With DFT-r2SCAN, we obtain for Zr3In (P63/mmc) (using the Ti3In cell parameters) a density of states within about 0.2 eV of the Fermi level of 0.753 states/eV per atom. With DFT-HSE06, we obtain for Fe7Ni (I4/mmm) a density of states within about 0.2 eV of the Fermi level of 0.299 states/eV per atom, a spin polarisation near the Fermi level of -26.99 % and a largest spin moment on one atom of 3.038 μB. With DFT-PBEsol, we obtain for Ca2Al3Ga5 (Amm2) a density of states within about 0.2 eV of the Fermi level of 0.233 states/eV per atom. With GAM, we obtain for Ga3Al2N4Sb (Cm) a density of states within about 0.2 eV of the Fermi level of 0.157 states/eV per atom.